Simulation summary

PBEsol (partly with r2SCAN force constants) + T-matrix gives Cu on C's site in 4H-SiC (P63mc) (4H polytype, quasi-cubic (k) C site, neutral, 3 unpaired electrons) (remark: not checked against measurements; leaves out scattering by the defect's spin or reorientation; from a small supercell, whose images affect the defect strongly) a phonon frequency at the scattering resonance of 3.8 THz.